Within DFT-LDA, the (11-20) surface of Na2SrO2 [P-3m1] (7.5 Å film) is found to have an electron affinity of 1.51 eV. Within MACE-MPA-0 (machine-learned potential), CrIr2Rh [I-4m2] is found to have a lowest optical phonon frequency at Γ (imaginary shown as negative) of 112.0 cm-1. Within WC, Ni substituting for Sn in rutile SnO2 [P42/mnm] (1 in 8) (remark: doubtful: it includes the strain energy of another functional's geometry) is found to have an energy of substitution of 4.42 eV. Cd3Mg2S2Se3 [Cm] was studied in r2SCAN meta-GGA, where its average volume per atom equals 26.3 A^3/atom. Within SevenNet-l3i5+D3(BJ) (machine-learned potential), aluminum monoxycarbide (Al2CO) [I-42d] is found to have an average volume per atom of 11.2 A^3/atom. Within r2SCAN meta-GGA, the (100) surface of NiCu2Al [I4/mmm] (7.0 Å film) is found to have an average nearest-neighbour interatomic distance of 2.451 angstrom, a distance between the top and bottom atomic planes of the slab of 5.249 angstrom and a shortest interatomic contact of 2.404 angstrom. Within HSE06 hybrid DFT, a Hf-for-In substitution (site 2 of 2) in Ga5In2P7 [Cm] (1 in 4) (remark: doubtful: a hybrid seldom loses a moment, so this one has probably kept a false state from its start) is found to have a theoretical widest DOS gap near the Fermi level E_F of 1.653 eV, a theoretical energy gap between occupied and unoccupied states of 0.000 eV, a net μ_spin per cell of 0.000 Bohr magnetons and a maximum site-projected spin moment of 0.000 Bohr magnetons. Al4Mo2Sc [I4/mmm] was studied in PBEsol+DMFT, where its largest persistent d-electron local moment in the paramagnet equals 0.104 Bohr magnetons, its maximum equal-time d-shell moment equals 1.742 Bohr magnetons and its quasiparticle mass enhancement equals 1.093. Within GGA-PBEsol, a (311)-oriented surface of uranium trisilicide (USi3) [Pm-3m] (12.0 Å film) is found to have a γ_surf of 2.11 J/m². A neutral Au-on-Pt antisite (next to 8 Pd and 4 Pt) in AuPd4Pt3 [C2/m] (32-atom cell, from the pure elements) was studied in PET-OMAD-S (machine-learned potential), where its defect formation enthalpy ΔH_f equals 0.06 eV. Y2Ir6AlB3 [P-6m2] was studied in r2SCAN meta-GGA, where its B_0 equals 234 GPa. Within HISS, B2CoFeNi2 [Cm] is found to have a mean density of states in a window of roughly ±0.4 eV centred on E_F of 0.173 states/eV per atom, a spin polarisation near the Fermi level of 31.35 % and a maximum site-projected spin moment of 3.036 Bohr magnetons. Within PET-OMat-S (machine-learned potential), a Sb-for-Se substitution (next to 3 Cu and 1 Ge) in orthorhombic copper germanium selenide (1 in 15) is found to have an energy of substitution of 1.18 eV. CoIrNiPdSi2 [Pmm2] was studied in GGA-PBEsol, where its isotropic aggregate V_S equals 2.724 km s⁻¹ and its elastic Debye temperature θ_D equals 396.1 K. Within r2SCAN+D3(BJ), a (100)-oriented surface of NbSiY [P4/nmm] (11.9 Å film) is found to have a γ_surf of 2.14 J/m². Within r2SCAN+SOC, a (100)-oriented surface of I4In2Sr [C2/m] (18.2 Å film) is found to have a theoretical electronic band gap of 2.63 eV. As substituting for Si in Zn2SiO4 [I-42d] (1 in 6) was studied in HSE06 hybrid DFT (remark: doubtful: it includes the strain energy of another functional's geometry), where its energy of substitution equals 6.82 eV. A (100)-oriented surface of Ca2O4Pt [Pbam] (14.3 Å film) was studied in HSE06 hybrid DFT, where its electron affinity equals 3.60 eV. Within TM, a (10-10)-oriented film of FePt2 (about 15 Å thick) is found to have a magnetization M of 1.32 Bohr magnetons per atom. The (100) surface of Pb4SSe3 [P21/m] (8.6 Å film) was studied in HISS, where its electron affinity equals 3.29 eV. Within r2SCAN meta-GGA, a (10-10)-oriented surface of SrZn2 [P6_3/mmc] (10.0 Å film) is found to have an average nearest-neighbour interatomic distance of 2.800 angstrom, a distance between the top and bottom atomic planes of the slab of 8.690 angstrom and a shortest interatomic contact of 2.523 angstrom. LiNbO3-type LiO3U was studied in HSE06 hybrid DFT, where its theoretical energy gap between occupied and unoccupied states equals 3.450 eV and its maximum site-projected spin moment equals 1.076 Bohr magnetons. A (010)-oriented surface of Mo2Ta2W [Fmm2] (9.1 Å film) was studied in r2SCAN+SOC, where its γ_surf equals 2.88 J/m². Within DFT-LDA, a (11-20)-oriented surface of AlAsSZn [R3m] (9.8 Å film) is found to have an electron affinity of 4.17 eV.